Calculated properties

o-hafnia (Pca2_1, No. 29), point defect C_{O}, charge -1, spin 1/2, on the O site with 4 Hf at a mean 2.18 Å, about C1 symmetry, nucleus: Hf with 6 O at 2.09 to 2.31 Å and 1 C at 2.21 Å, 2.21 Å from the atom with the most spin
functional: DD-PBE0 on HSE06 geometries
remark: the electron may be partly the host's own; the isotropic part lacks core polarization
isotropic hyperfine coupling constant of ¹⁷⁷Hf: 81.1 MHz
axial hyperfine constant b of hafnium-177 with A∥ = a + 2b: 11.5 MHz

HfZrO4 (Pc), vacancy of O, polar orthorhombic phase, Hf and Zr in alternate (001) planes, charge -1, spin 1/2, on the O site with 2 Hf and 2 Zr at a mean 2.19 Å, about C1 symmetry, nucleus: Hf with 7 O at 2.04 to 2.23 Å, 3.93 Å from the atom with the most spin
functional: r2SCAN on HSE06 geometries
remark: hardly checked against measurements for such a metal; the isotropic part lacks core polarization
isotropic hyperfine coupling constant of ¹⁷⁷Hf: 7.28 MHz
axial hyperfine constant b of hafnium-177 with A∥ = a + 2b: 0.33 MHz

HfSiO4 (I41/amd), N on O's site, charge 0, spin 1/2, about Cs symmetry, nucleus: Hf with 7 O at 2.10 to 2.29 Å and 1 N at 2.16 Å, 2.16 Å from the atom with the most spin
functional: PBEsol on HSE06 geometries
remark: the isotropic part lacks core polarization
isotropic hyperfine coupling constant of ¹⁷⁷Hf: -20.2 MHz
axial hyperfine constant b of hafnium-177 with A∥ = a + 2b: -0.94 MHz